Simulation summary

N1 W2 in I41/amd, point defect Si_{W} by RPBE on r2SCAN geometries (remark: not checked against measurements; the host's order may not be its lowest) => solution energy of Si relative to bulk Si and bulk W 0.10 eV
Ru1 Ti1 in Pm-3m, point defect Na_{Ru} by optB86b-vdW on r2SCAN geometries (remark: not checked against measurements) => solution energy of Na relative to bulk Na and bulk Ru 4.02 eV
Rh_i in amorphous Ta2O5, charge q = +2, E_F − E_VBM = E_g/2, mean of the per-cell minimum-energy sites by r2SCAN+rVV10 on r2SCAN geometries (remark: not checked against measurements; a learned potential made the glass) => solution energy with bulk rhodium as the reference state 1.12 eV, solution energy relative to an isolated Rh atom -4.67 eV
Ru_i in amorphous TeO2, q = 0, average of the lowest-energy sites of the cells by DD-PBE0 on r2SCAN geometries (remark: not checked against measurements; a learned potential made the glass) => solution energy relative to an isolated Ru atom -4.30 eV
N1 Ta1 in P-6m2, bound Br–vacancy pair, with the vacancy on the N site,, Br coordination: 6 Ta + 8 N, vacancy E_f included, Br ref.: HBr with H2 evolved, N ref.: pure element by r2SCAN meta-GGA (remark: not checked against measurements) => heat of solution without zero-point correction 8.92 eV, zero-point-corrected energy of solution ΔE_sol 8.95 eV
Al1 Mo3 in Pm-3n, point defect Ge_{Mo} by PBEsol on r2SCAN geometries (remark: not checked against measurements) => solution energy of Ge relative to bulk Ge and bulk Mo 1.47 eV
MoC in P-6m2, Ga on C's site by RPBE on r2SCAN geometries (remark: not checked against measurements) => Ga impurity formation energy, referenced to bulk Ga and diamond 4.86 eV
Zr_i in amorphous ZrB2, relaxed from the largest voids, site-averaged by PBEsol on r2SCAN geometries (remark: not checked against measurements; a learned potential made the glass; the glass settled further at some sites) => solution energy with bulk zirconium as the reference state 0.42 eV